Simulation summary

With GGA-PBEsol, we obtain for ScInAl2N4 [I-4] (-2.4% uniaxial strain along [001]) a static permittivity of 10.9.

Calculations on AlMn [#221] with GGA-PBEsol yield a density of 5.494 g/cm³, a mean distance to the nearest neighbour of 2.524 Å, a lattice constant a of 2.915 Å and a mean distance from the Al site to its 8 nearest neighbours of 2.524 Å. In experiments on it, a = 2.98 Å (CsCl type). In experiments on AlMn (τ (L1_0), P4/mmm), the density is 5.2 g/cm³.

Calculations on 14H-CSi (+1.6% [11-20] uniaxial strain) with PET-MAD-S 1.6 (machine-learned potential) yield an energy relative to the unstrained cell of 3.380 meV/atom and a uniaxial stress, positive in tension of 6.545 GPa.

Calculations on HfO₆Pb₂Ti [#99] (initial space group Cm) with r²SCAN (remark: doubtful: it includes the strain energy of another functional's geometry) yield an energy of formation of -2.71 eV per atom.

With PET-OMat-S (machine-learned potential), we obtain for AlGa₂N₄Y [#111] a bulk modulus of 147 GPa.

With MACE-MPA-0 (machine-learned potential), we obtain for BCoFe [#46] (under biaxial strain of +0.8% in the (001) plane) a volume of 8.9 Å³ per atom.

Calculations on cubic GaN with GGA-PBE yield a static permittivity of 11.0. In the lab, it shows a static permittivity of 9.4 (zincblende, 300 K).

With MACE-MPA-0 (machine-learned potential), we obtain for Fe2Pt3PdNi2 [Pmm2] (-2.4% uniaxial strain along [001], other dimensions held) an energy relative to the unstrained cell of 7.531 meV/atom and a uniaxial stress, positive in tension of -7.429 GPa.

Calculations on Ge₂Sc₂Se₅ [#164] with DFT-LDA yield an elastic constant C13 of 21.56 GPa, an elastic constant C33 of 62.69 GPa and an elastic constant C44 of 15.62 GPa.

Calculations on a free-standing 2D crystal of MoS₂Se₂W (in-plane εxx = εyy = +0.8%) with GGA-PBEsol yield an energy relative to the unstrained cell of 1.668 meV/atom and a mean in-plane stress, positive in tension of 1.253 N/m.

With WC, we obtain for N₈Si₅Zr [#82] (remark: doubtful: it includes the strain energy of another functional's geometry) an energy of formation of -1.27 eV per atom.

Calculations on AlLaO₆ScY [#146] (under biaxial strain of +1.6% in the (10-10) plane) with PET-MAD-S 1.6 (machine-learned potential) yield an energy relative to the unstrained cell of 5.418 meV/atom and a mean in-plane stress, positive in tension of 4.476 GPa.